{"formula": "lanthanum(III) oxide", "sg": "#62", "lab value": "La2O3 (P-3m1): refractive index = 2.03 (at 589 nm, only one index listed)", "xc": "HSE06+BSE", "refractive index at λ = 589 nm from the Bethe–Salpeter equation": 2.156}
{"formula": "wurtzite beryllium sulphide", "case": "-1.5% biaxial strain in the (11-20) plane", "xc": "HSE06+BSE", "refractive index at λ = 589 nm from the Bethe–Salpeter equation": 2.495}
{"formula": "InAl5N6 (indium aluminum nitride)", "sg": "#157", "xc": "HSE06+BSE", "refractive index at λ = 589 nm from the Bethe–Salpeter equation": 2.294}
{"formula": "CsAlSe2 (cesium aluminum selenide)", "sg": "#15", "xc": "G0W0+BSE", "refractive index at λ = 589 nm from the Bethe–Salpeter equation": 2.032}
{"formula": "InAl5P6", "sg": "R3", "xc": "HSE06+BSE", "refractive index at λ = 589 nm from the Bethe–Salpeter equation": 3.156}
{"formula": "BaSr2ZnSi2O8", "sg": "#164", "case": "-0.75% biaxial strain in the (11-20) plane", "xc": "HSE06+BSE", "refractive index at λ = 589 nm from the Bethe–Salpeter equation": 1.907}
{"formula": "AlBN2", "sg": "#156", "case": "at 2.5 GPa", "xc": "HSE06+BSE", "refractive index at λ = 589 nm from the Bethe–Salpeter equation": 2.318}
{"formula": "Mg2ZnO3 (magnesium zinc oxide)", "sg": "#187", "case": "+2% biaxial strain in the (0001) plane, other dimensions held", "xc": "G0W0+BSE", "refractive index at λ = 589 nm from the Bethe–Salpeter equation": 1.866}